First-principles data

Task: estimate the DFT-r2SCAN result for Y2Al2Ge in Cmcm.
Answer: absorptive part ε_2 of the interband dielectric function averaged from 800 to 2500 nm 22

Q: What does DFT-r2SCAN give for Ba3Ir2Zn7 in I4/mmm?
A: The absorptive part ε_2 of the interband dielectric function averaged from 800 to 2500 nm is 16.

Task: estimate the DFT-r2SCAN result for YTi4Rh5 in P4/mmm.
Answer: absorptive part ε_2 of the interband dielectric function averaged from 800 to 2500 nm 37

Task: estimate the DFT-r2SCAN result for MgZr4Ag in P4/mmm.
Answer: absorptive part ε_2 of the interband dielectric function averaged from 800 to 2500 nm 40

Q: What does DFT-r2SCAN give for SrMg2AuSn in I4mm?
A: The absorptive part ε_2 of the interband dielectric function averaged from 800 to 2500 nm is 15.

Q: What does DFT-r2SCAN give for Co2Pt2GeSi in P4mm?
A: The absorptive part ε_2 of the interband dielectric function averaged from 800 to 2500 nm is 30.

Task: estimate the DFT-r2SCAN result for Ca2AlGe2 in P4/mbm.
Answer: absorptive part ε_2 of the interband dielectric function averaged from 800 to 2500 nm 20

Q: What does DFT-r2SCAN give for Sc2ZrPd4Ge4 in Immm?
A: The absorptive part ε_2 of the interband dielectric function averaged from 800 to 2500 nm is 27.

Q: What does DFT-r2SCAN give for RuRhPt2 in I-4m2?
A: The absorptive part ε_2 of the interband dielectric function averaged from 800 to 2500 nm is 114.

Q: What does DFT-r2SCAN give for LaRh6As4 in P-6m2?
A: The absorptive part ε_2 of the interband dielectric function averaged from 800 to 2500 nm is 24.

Q: What does DFT-r2SCAN give for Ba2RhPtGa in P4/nmm?
A: The absorptive part ε_2 of the interband dielectric function averaged from 800 to 2500 nm is 19.

Q: What does r²SCAN+rVV10 give for BaSb2As in C2/m?
A: The absorptive part ε_2 of the interband dielectric function averaged from 800 to 2500 nm is 6.5.

Q: What does r²SCAN+rVV10 give for Sm3TiSb5 in P6_3/mcm?
A: The absorptive part ε_2 of the interband dielectric function averaged from 800 to 2500 nm is 25.

Task: estimate the DFT-r2SCAN result for TaNb2Tc3 in P4/mmm.
Answer: absorptive part ε_2 of the interband dielectric function averaged from 800 to 2500 nm 16

Q: What does DFT-r2SCAN give for La3Rh2Zn2Si4 in Immm?
A: The absorptive part ε_2 of the interband dielectric function averaged from 800 to 2500 nm is 27.

Task: estimate the DFT-r2SCAN result for ScNbCoRu in P4mm.
Answer: absorptive part ε_2 of the interband dielectric function averaged from 800 to 2500 nm 19

Task: estimate the DFT-r2SCAN result for Pt2Cu in Pnma.
Answer: absorptive part ε_2 of the interband dielectric function averaged from 800 to 2500 nm 72

Task: estimate the DFT-r2SCAN result for Zr5NiSn3 in P6_3/mcm.
Answer: absorptive part ε_2 of the interband dielectric function averaged from 800 to 2500 nm 28

Q: What does DFT-r2SCAN give for CaMg4Si3 in P4/mmm?
A: The absorptive part ε_2 of the interband dielectric function averaged from 800 to 2500 nm is 2.9.

Task: estimate the r²SCAN+rVV10 result for BaIrBi3 in Pmn2_1.
Answer: absorptive part ε_2 of the interband dielectric function averaged from 800 to 2500 nm 29

Q: What does DFT-r2SCAN give for Ir2AuSn4 in R-3m?
A: The absorptive part ε_2 of the interband dielectric function averaged from 800 to 2500 nm is 27.

Task: estimate the DFT-r2SCAN result for ZrAlSb2 in Amm2.
Answer: absorptive part ε_2 of the interband dielectric function averaged from 800 to 2500 nm 23

Task: estimate the DFT-r2SCAN result for IrAlSi in Amm2.
Answer: absorptive part ε_2 of the interband dielectric function averaged from 800 to 2500 nm 16

Task: estimate the DFT-r2SCAN result for ZrTaPd4 in Cmmm.
Answer: absorptive part ε_2 of the interband dielectric function averaged from 800 to 2500 nm 18

Task: estimate the DFT-r2SCAN result for MgPdAu6 in P-6m2.
Answer: absorptive part ε_2 of the interband dielectric function averaged from 800 to 2500 nm 25

Q: What does DFT-r2SCAN give for NaIrIn3 in Cmmm?
A: The absorptive part ε_2 of the interband dielectric function averaged from 800 to 2500 nm is 27.

Q: What does DFT-r2SCAN give for ScTa2Ru2 in Cmcm?
A: The absorptive part ε_2 of the interband dielectric function averaged from 800 to 2500 nm is 35.

Q: What does DFT-r2SCAN give for Pd8Bi2Te in C2/m?
A: The absorptive part ε_2 of the interband dielectric function averaged from 800 to 2500 nm is 38.

Q: What does DFT-r2SCAN give for Pd2Ag3Au in Cmmm?
A: The absorptive part ε_2 of the interband dielectric function averaged from 800 to 2500 nm is 20.

Q: What does DFT-r2SCAN give for LaNi2GeAs in P4/nmm?
A: The absorptive part ε_2 of the interband dielectric function averaged from 800 to 2500 nm is 24.

Task: estimate the DFT-r2SCAN result for ScRhAu2 in I-4m2.
Answer: absorptive part ε_2 of the interband dielectric function averaged from 800 to 2500 nm 19

Task: estimate the DFT-r2SCAN result for CoRh2Ir in I-4m2.
Answer: absorptive part ε_2 of the interband dielectric function averaged from 800 to 2500 nm 83